Calculated properties

the gas-phase reaction CoF → Co + F by ωB97M(2)//PBE0-D3(BJ) → bond dissociation enthalpy at 298 K 425.9 kJ/mol